DFT results

Calculations on the (100) Ag3TaTe4 surface in P-43m, cubic with r²SCAN yield a VBM depth below vacuum of 4.47 eV. Calculations on the (001) Ta2CSe surface in P4/nmm, tetragonal with r²SCAN yield an electron work function of 4.79 eV. Calculations on the (001) Rh4Pd2Be5 surface in I4mm, tetragonal with RPBE yield a RPBE molecular adsorption energy of N2 of -0.52 eV. With r²SCAN, we obtain for HoRu2B2 in Fddd (remark: 4f moments left out) a magnetic moment of 0.00 Bohr magnetons per atom. Calculations on the (011) surface of CdPd7BrF15 in P1 with r²SCAN yield a γ_surf of 0.63 J/m^2. With r²SCAN, we obtain for an interstitial hydrogen atom in yttrium monoaluminate perovskite a binding energy (BE) of one additional H atom of -3.53 eV, a relaxation volume of one H interstitial of 3.8 Å³ and a difference in total cell magnetic moment (with minus without one interstitial H atom) of 1 μB. With r²SCAN, we obtain for C15 HfW2 a volumetric mass density of 16.62 g/cm3 and a decomposition energy (negative if stable) of -166 meV atom⁻¹. In experiments on it, the density is 17.03 g/cm³ (Cu2Mg type). Calculations on Na6LiAl3Ge2O12 in P2/m, monoclinic with r²SCAN yield a volumetric mass density of 4.06 g/cm3, a decomposition energy (negative if stable) of 49 meV atom⁻¹ and a cohesive energy per atom of 4.88 eV per atom. Calculations on ordered Rb0.5Na0.5CaI3 in R-3, rhombohedral with r²SCAN+rVV10 yield a bulk modulus of 16 GPa. Calculations on OsIr3 in P63/mmc, hexagonal with r²SCAN yield a magnetic moment of 0.00 Bohr magnetons per atom. With RPA, on RPBE's structures, we obtain for the (100) Ti3TaN4 surface in Pm-3m, cubic (sites: 2) an adsorption energy of CO in the random phase approximation of -0.81 eV. Calculations on Pb2Sc12N8S3 in P-6m2, hexagonal with r²SCAN yield a shear modulus μ of 91 GPa and an E-modulus of 220 GPa. Calculations on Ca7SnNb8F48 in P1, triclinic with r²SCAN (remark: the magnetic order is undecided) yield a maximum local moment m_max of 0.49 μB, a net magnetization of 0.08 T and an energy of the lowest non-ferromagnetic order relative to the ferromagnetic state of 0.0 meV per magnetic atom. With HSE06, we obtain for AgAu3Sc4O8 in R-3m, rhombohedral an average volume per atom of 13.8 Å3/atom. Calculations on NiTi2O6 in P42/mnm, tetragonal with HSE06 yield a calculated direct band gap of 1.03 eV. Calculations on strontium acetylide (SrC2) in P42/mmc, tetragonal with a search for surface states (r²SCAN) yield a calculated band gap narrowing due to unoccupied surface states of 0.00 eV, a calculated extent of occupied surface states into the band gap of 0.00 eV and a calculated total in-gap energy width of surface states of 0.00 eV. With r²SCAN, we obtain for Zn4B6O13 in I-43m, cubic a heat of formation of -2.31 eV per atom. Calculations on Nb4SbO8(PO4)3 in P-4 with G0W0@r²SCAN yield a calculated QP gap at the G0W0 level of 4.94 eV. With r²SCAN, we obtain for gallium(III) arsenate (GaAsO4) in I41md, tetragonal a magnetic moment of 0.00 Bohr magnetons per atom. Calculations on Al4Ge3O12 in I222, orthorhombic with a search for surface states (r²SCAN) (remark: may differ on a face or cut of like energy) yield a calculated surface Eg with a semi-local functional of 3.50 eV. Calculations on Pb21V7O27(PO4)7Te in R3, rhombohedral with r²SCAN+rVV10 yield a heat of formation of -2.06 eV per atom. Calculations on Mg3In2Si3O12 in Pnma, orthorhombic with PBEsol yield a heat of formation of -2.56 eV per atom. Calculations on LiMnSb3O10 in P42nm, tetragonal with r²SCAN+U yield a magnetic moment of 0.00 Bohr magnetons per atom. Calculations on Ag2MgSiS4 in I-42m, tetragonal with r²SCAN yield a bulk modulus of 64 GPa.